DFT results

ZrMg6S8 (Fm-3m, cubic) was studied in r²SCAN, where its incompressibility equals 68 GPa. SrAuZn2Ga (I4mm) was studied in r²SCAN, where its incompressibility equals 68 GPa. GaRuMg (Cmcm, orthorhombic) was studied in r²SCAN, where its incompressibility equals 75 GPa. Ca2AgGeSi2 (Fmmm) was studied in r²SCAN, where its incompressibility equals 65 GPa.